First-principles data

r2SCAN meta-GGA gives a neutral vacant oxygen site in Sc2WO6 in P321 (remark: unsure) a change in net magnetic moment per vacancy of 0.00 Bohr magnetons.

r2SCAN meta-GGA predicts that a neutral vacant oxygen site in TaAsO5 in Ama2 has a change in net magnetic moment per vacancy of 0.00 Bohr magnetons.